Calculated properties

Calculations on the (11-20) surface plane of trigonal KCs2I3 (No. 164) (7.9 Å film) with HSE06 yield a calculated band-gap energy of 4.17 eV.
Calculations on a neutral Sr vacancy (9-fold site) in Sr3Mn2O7 (I4/mmm) (48-atom cell) with r2SCAN (remark: not the ground state) yield a net spin magnetization integrated over the cell of 25.97 Bohr magnetons and a largest local magnetic moment (spin contribution) of 2.532 Bohr magnetons.
Calculations on Na substituting for Zn in chalcopyrite ZnSiP2 (I-42d) (1 in 8) with HSE06 yield a calculated max. energy gap near E_F of 1.362 eV, a calculated electronic gap between occupied and empty levels of 0.000 eV, a net spin magnetization integrated over the cell of 1 Bohr magnetons and a largest local magnetic moment (spin contribution) of 0.108 Bohr magnetons. As measured, undoped ZnSiP2 (chalcopyrite, I-42d) has a band gap of 2.07 eV (pseudodirect).
Calculations on a two-dimensional crystal of ZrSeTe with HSE12s yield a calculated max. energy gap near E_F of 0.442 eV and a calculated electronic gap between occupied and empty levels of 0.442 eV.